First-principles data

| formula | case | functional | remark | result |
|---|---|---|---|---|
| one Zn atom filling a monovacancy 2.3 Å beneath the Ru(10-11) surface | - | BEEF-vdW on rescaled rev-vdW-DF2 geometries | the same calculation in rev-vdW-DF2 missed its lab check on pure metals | substitution energy (Zn taken from solid Zn, Ru returned to solid Ru) 0.62 eV; segregation energy (from the like site 4.4 Å deep, negative if this site is favored) 0.19 eV |
| one Nb atom filling a monovacancy 1.9 Å beneath the Pd(100) surface | - | RPBE on rescaled rev-vdW-DF2 geometries | the same calculation in rev-vdW-DF2 missed its lab check on pure metals | substitution energy (Nb taken from solid Nb, Pd returned to solid Pd) -2.93 eV; segregation energy (from the like site 3.9 Å deep, negative if this site is favored) -0.20 eV |
| substitutional Re on the Ti site in amorphous Ti38B25N37 | site-averaged | PBEsol on r2SCAN geometries | not checked against measurements; a learned potential made the glass | substitution energy (against bulk Re and bulk Ti) 2.85 eV |
| Ga in place of one Si atom 3.8 Å below the Co/Si-terminated CoSi2(110) surface | - | RPBE on rescaled rev-vdW-DF2 geometries | the same calculation in rev-vdW-DF2 missed its lab check on pure metals | substitution energy (Ga taken from gaseous GaH3 minus 3/2 H2, Si returned to solid Si) -0.53 eV |
| one Si_N substitutional defect at 2.1 Å depth under the TiN(100) surface | - | RPBE on rescaled rev-vdW-DF2 geometries | the same calculation in rev-vdW-DF2 missed its lab check on pure metals | substitution energy (Si taken from solid Si, N returned to gaseous NH3 minus 3/2 H2) 4.99 eV |
| Nb in place of one Ti atom 4.2 Å below the Si-terminated C49-TiSi2(021) surface | axes a < c < b | r2SCAN+rVV10 on rescaled rev-vdW-DF2 geometries | the same calculation in rev-vdW-DF2 missed its lab check on pure metals; the real surface would probably be partly covered by its own adatoms | substitution energy (Nb taken from solid Nb, Ti returned to solid Ti) 0.19 eV; segregation energy (from the like site 4.5 Å deep, negative if this site is favored) -0.07 eV |
| Zn in place of one Ni atom 1.7 Å below the ferromagnetic Ni(100) surface | - | RPBE on rescaled rev-vdW-DF2 geometries | the same calculation in rev-vdW-DF2 missed its lab check on pure metals | substitution energy (Zn taken from solid Zn, Ni returned to ferromagnetic solid Ni) -0.33 eV; segregation energy (from the like site 5.2 Å deep, negative if this site is favored) 0.07 eV |
| Ag in place of one Ti atom 5.1 Å below the Si/Ti-terminated TiSi(210) surface | axes b < c < a | rev-vdW-DF2 | this method missed its lab check on pure metals | substitution energy (Ag taken from solid Ag, Ti returned to solid Ti) 3.26 eV |
| N-terminated ε-TaN(10-11) surface with one N atom of its top plane replaced by Mg | Mg moves off-site on relaxation | r2SCAN+rVV10 on rescaled rev-vdW-DF2 geometries | the same calculation in rev-vdW-DF2 missed its lab check on pure metals | substitution energy (Mg taken from solid Mg, N returned to gaseous NH3 minus 3/2 H2) 1.91 eV |
| tantalum replacing one silicon atom 4.5 Å beneath the tetragonal MoSi2(110) surface terminated by molybdenum and silicon | - | rev-vdW-DF2 | this method missed its lab check on pure metals | substitution energy (Ta taken from solid Ta, Si returned to solid Si) 2.13 eV |